Calculated properties

an As vacancy with added H near the interface of Al2O3 on In-terminated InAs(001), 2.0 Å into the InAs from interface 1, the upper cation-terminated (001) face of InAs against Al2O3 by DFT (r2SCAN) (remark: one site in one model; includes a wider rearrangement of the stack; the passivant doesn't stay bonded at the defect; its depth differs with its charge; not checked against measurements) → binding energy (positive if bound) relative to a free H atom (charge -2 before and after) 3.99 eV
Al vacancy with added H near the amorphous Al2O3/amorphous InGaZnO4 interface, d_int = 1.8 Å (in a-Al2O3, from interface #1) by hybrid DFT (HSE06) (remark: one site in one model; the passivant doesn't stay bonded at the defect; its depth differs with its charge; not checked against measurements) → binding energy (positive if bound) relative to a free H atom (charge 0 before and after) 5.72 eV, binding energy (positive if bound) relative to a free H atom (Fermi level at the VBM of amorphous InGaZnO4) 5.72 eV
Al_Si–H complex near the interface between SiO2 and the polar faces of 4H-SiC, interface 1 (SiO2 on the silicon face, (0001), of 4H-SiC), 5.9 Å into the 4H-SiC by hybrid DFT (HSE06) (remark: one site in one model; not checked against measurements) → binding energy (positive if bound) relative to a free H atom (charge 0 before and after) 2.22 eV, binding energy (positive if bound) relative to a free H atom (Fermi level at the VBM of 4H-SiC) 2.22 eV, binding energy (positive if bound) relative to a free H atom (Fermi level at mid-gap of 4H-SiC) 1.20 eV, binding energy (positive if bound) relative to a free H atom (Fermi level at the CBM of 4H-SiC) -0.36 eV
V_O + H near the interface of o-Hf0.5Zr0.5O2(100) on amorphous SiO2, located 0.3 Å inside the orthorhombic Hf0.5Zr0.5O2 layer from interface 2 by DFT (r2SCAN) (remark: one site in one model; the defect moves or rebonds away from this site; the passivant doesn't stay bonded at the defect; includes a wider rearrangement of the stack; its depth differs with its charge; not checked against measurements) → binding energy (positive if bound) relative to a free H atom (charge +1 before and after) 3.70 eV, binding energy (positive if bound) relative to a free H atom (Fermi level at mid-gap of orthorhombic Hf0.5Zr0.5O2) 2.27 eV
N_O-H complex near the a-HfO2/a-In3GaZn2O8 interface, d_int = 2.6 Å (in a-In3GaZn2O8, from interface #1) by hybrid DFT (HSE06) (remark: one site in one model; includes a wider rearrangement of the stack; its depth differs with its charge; the passivant doesn't stay bonded at the defect; not checked against measurements) → binding energy (positive if bound) relative to a free H atom (charge +4 before and after) 2.89 eV, binding energy (positive if bound) relative to a free H atom (charge +3 before and after) 3.46 eV
an N dangling bond (backed by three Ga) with added H near the interface of Si3N4 on the polar faces of GaN, 1.0 Å into the GaN from interface 2, the N face, (000-1), of GaN against Si3N4 by hybrid DFT (HSE06) (remark: one site in one model; a lower structure may be missing; not checked against measurements) → binding energy (positive if bound) relative to a free H atom (charge 0 before and after) 4.74 eV, binding energy (positive if bound) relative to a free H atom (Fermi level at the VBM of GaN) 4.74 eV, binding energy (positive if bound) relative to a free H atom (Fermi level at mid-gap of GaN) 4.51 eV, binding energy (positive if bound) relative to a free H atom (Fermi level at the CBM of GaN) 2.91 eV
V_O + H near the interface of amorphous SiO2 on single-layer MoS2, d_int = 1.8 Å (in a-SiO2, from interface #1) by HSE06+D3(BJ) (remark: one site in one model; not checked against measurements) → binding energy (positive if bound) relative to a free H atom (Fermi level at mid-gap of monolayer MoS2) 2.68 eV
N on O's site with added H near the interface of amorphous SiO2 on β-Ga2O3(-201), depth 3.1 Å in β-Ga2O3 (from interface 1) by hybrid DFT (HSE06) (remark: one site in one model; the passivant doesn't stay bonded at the defect; not checked against measurements) → binding energy (positive if bound) relative to a free H atom (charge +1 before and after) 4.08 eV, binding energy (positive if bound) relative to a free H atom (Fermi level at the VBM of β-Ga2O3) 5.26 eV